[PET-MAD, by classical dynamics] TlCu3Se2 (space group C2/m), element: Cu, temperature: 600, vacancies: 0 (remark: the mean slope of a curved Arrhenius plot): activation energy for Cu diffusion in the perfect crystal from MD with a universal potential = 0.49 eV
[PET-MAD, by classical dynamics] Lu2Cu5Zn2S8 (space group Pm), element: Cu, temperature: 600, vacancies: 0: activation energy for Cu diffusion in the perfect crystal from MD with a universal potential = 0.30 eV
[PET-MAD, by classical dynamics] potassium copper sulfide (KCu3S2) (space group #12), element: Cu, temperature: 600, vacancies: 0: activation energy for Cu diffusion in the perfect crystal from MD with a universal potential = 0.62 eV
[PET-MAD, by classical dynamics] copper gallium sulfide (Cu6Ga4S9) (space group #8), element: Cu, temperature: 600, vacancies: 0: activation energy for Cu diffusion in the perfect crystal from MD with a universal potential = 0.17 eV